crystal	case	theory	elevation of Cl relative to its starting height at an elapsed time of 13.14 fs [Å]	elevation of Cl relative to its starting height at an elapsed time of 25 fs [Å]	elevation of Cl relative to its starting height at an elapsed time of 42.73 fs [Å]	elevation of Cl relative to its starting height at an elapsed time of 65.66 fs [Å]	elevation of Cl relative to its starting height at an elapsed time of 92.35 fs [Å]
bare p(2×2) buckled-dimer (100) surface of germanium modified by adding 3.1 chlorine atoms per square nanometer	recoil ejection of Cl from the surface, outward normal impulse on an outermost chlorine atom bound to 1 surface germanium atom, recoil energy 4.041 eV, one trajectory in a 1.28 nm² simulation cell at 0 K	r2SCAN molecular dynamics	0.58	1.02	1.55	2.06	2.55